{"formula": "Cd₄MgSeTe₄", "sg": "Imm2, #44", "xc": "DFT (LDA)", "V/N [Å³/atom]": 32.1}
{"formula": "Hg4SiGe3Te4", "sg": "P3m1", "case": "-0.75% biaxial strain in the (0001) plane", "xc": "DFT-r2SCAN", "unit-cell parameter a [Å]": 8.317, "lattice parameter c [Å]": 5.656, "mass density [g/cm³]": 7.639, "average nearest-neighbor distance [Å]": 2.817, "shortest bond length from Te to its first coordination sphere [Å]": 2.718, "longest Te bond length in the first coordination shell [Å]": 2.857}
{"formula": "AuInSn₂", "sg": "P4/mmm, #123", "xc": "DFT-HSE06", "remark": "doubtful", "density of states within about 0.2 eV of the Fermi energy [states/eV per atom]": 0.395, "average Fermi velocity [10⁵ m/s]": 10.45}
{"formula": "Co₂NiP₆Si₃", "sg": "C2, #5", "case": "(010) in-plane biaxial strain of -2.4%", "xc": "DFT-r2SCAN", "density of states within about 0.4 eV of the Fermi energy [states/eV per atom]": 0.453, "elastic strain energy [meV/atom]": 8.341, "mean biaxial stress (tension positive) [GPa]": -3.438}
{"formula": "antiperovskite InLa₃O", "xc": "DFT-HSE06", "remark": "without LO-TO splitting", "ω_max(Γ) [cm^-1]": 339}
{"formula": "Lu₂SeSn", "sg": "R3̄m, #166", "xc": "DFT-r2SCAN", "V/N [Å³/atom]": 25.6}
{"formula": "C₄NbV₄", "sg": "I4/m, #87", "xc": "DFT-PBEsol", "density of states within about 0.2 eV of the Fermi energy [states/eV per atom]": 0.693, "shear modulus (VRH average) [GPa]": 147.9, "E_Hill [GPa]": 370.7, "C11 [GPa]": 446.1, "C12 [GPa]": 79.61, "C13 [GPa]": 178.2}
{"formula": "Nb₂Pd", "sg": "Fmmm, #69", "case": "(100) in-plane biaxial strain of +0.5%", "xc": "DFT-r2SCAN", "lowest ω_opt(Γ) (< 0 if imaginary) [cm^-1]": 79.30}
{"formula": "As₃GaIn₄P₂", "sg": "I4̄m2, #119", "xc": "PET-MAD-S 1.6 (machine-learned potential)", "V/N [Å³/atom]": 26.1}
{"formula": "GeO₈SnTi₂", "sg": "Cmmm, #65", "xc": "DFT-PBEsol", "V/N [Å³/atom]": 10.6}
{"formula": "LaSc2Ga3", "sg": "P4/mmm", "case": "+1.6% biaxial strain in the (001) plane, other dimensions held", "xc": "DFT-r2SCAN", "average nearest-neighbor distance [Å]": 2.990, "shortest bond length from Ga to its first coordination sphere [Å]": 2.924, "longest Ga bond length in the first coordination shell [Å]": 3.524}
{"formula": "FeGa₂Si", "sg": "P6₃/mmc, #194", "case": "at the lattice parameters of FeAl₂Si", "xc": "PBEsol+SOC", "theoretical bandgap energy [eV]": 0.00}
{"formula": "AgCd2InO4", "sg": "I-42m", "xc": "SCAN+rVV10", "formation energy [eV atom⁻¹]": -1.11}
{"formula": "MoN₂", "sg": "P6₃/mmc, #194", "case": "+1.2% uniaxial strain parallel to [112̄0]", "xc": "DFT-PBEsol", "theoretical bandgap energy [eV]": 1.01}
{"formula": "K2PbSeSO8", "sg": "R3m", "xc": "DFT-PBEsol", "hole effective mass mh* harmonically averaged over directions [m_e]": 2.918, "highest Gamma-point phonon wavenumber of the calculated cell [cm^-1]": 1098}
{"formula": "O₇S₅Sc₈", "sg": "C2, #5", "xc": "BLYP", "theoretical direct band gap [eV]": 1.624}